Sb_{As} (q = 0) in GaInAsSb in Pmn21 (supercell of 32 atoms) was studied in r2SCAN, where its average outward displacement of the defect's nearest neighbors equals 0.135 angstrom and its largest displacement magnitude among host-lattice atoms equals 0.146 angstrom. Cu_{Ni} (q = 0) in Cu4Ni in I4/mmm (supercell of 25 atoms) was studied in r2SCAN, where its average outward displacement of the defect's nearest neighbors equals 0.010 angstrom and its largest displacement magnitude among host-lattice atoms equals 0.015 angstrom. La_{Al} (q = 0) in Al2ScLa in Fm-3m (supercell of 64 atoms) was studied in r2SCAN, where its average outward displacement of the defect's nearest neighbors equals 0.093 angstrom and its largest displacement magnitude among host-lattice atoms equals 0.247 angstrom. Within r2SCAN, Br_{Cl} (q = 0) in HfRb2ClBr5 in I4mm (supercell of 36 atoms) is found to have an average outward displacement of the defect's nearest neighbors of 0.061 angstrom and a largest displacement magnitude among host-lattice atoms of 0.061 angstrom. In_{As} (q = 0) in GaIn2AsSb2 in P-4m2 (supercell of 24 atoms) was studied in r2SCAN, where its average outward displacement of the defect's nearest neighbors equals 0.116 angstrom and its largest displacement magnitude among host-lattice atoms equals 0.122 angstrom. Va_{Li} (q = 0) in AgIr2LiO6 in R3 (supercell of 40 atoms) was studied in PBEsol, where its average outward displacement of the defect's nearest neighbors equals 0.077 angstrom and its largest displacement magnitude among host-lattice atoms equals 0.077 angstrom. Within r2SCAN, a neutral Ag-on-La antisite (14-fold site) in Mg5La6Ag in Cmmm (36-atom cell) is found to have an average outward displacement of the defect's nearest neighbors of -0.121 angstrom and a largest displacement magnitude among host-lattice atoms of 0.485 angstrom. C_{Si} (q = 0) in Mn2Sc2CSi2 in I4/mmm (supercell of 35 atoms) was studied in r2SCAN, where its average outward displacement of the defect's nearest neighbors equals -0.112 angstrom and its largest displacement magnitude among host-lattice atoms equals 0.220 angstrom. Within r2SCAN, a neutral Y vacancy in LaYNiCu in Amm2 (24-atom cell) is found to have an average outward displacement of the defect's nearest neighbors of 0.177 angstrom and a largest displacement magnitude among host-lattice atoms of 0.350 angstrom. A neutral Zn-on-Mg antisite (4-fold site) in Mg2Zn4S5Te in P3 (36-atom cell) was studied in r2SCAN, where its average outward displacement of the defect's nearest neighbors equals -0.084 angstrom and its largest displacement magnitude among host-lattice atoms equals 0.086 angstrom. Within r²SCAN+D3(BJ), Va_{Se} (q = 0) (site 7 of 9) in ordered PtSe1.8Te0.2 in P3m1 (supercell of 45 atoms) is found to have an average outward displacement of the defect's nearest neighbors of -0.010 angstrom and a largest displacement magnitude among host-lattice atoms of 0.150 angstrom. Within r²SCAN+rVV10, Ti_{Ni} (q = 0) (8-fold site) in Ni2TiTe3 in P21/m (supercell of 24 atoms) is found to have an average outward displacement of the defect's nearest neighbors of 0.081 angstrom and a largest displacement magnitude among host-lattice atoms of 0.172 angstrom.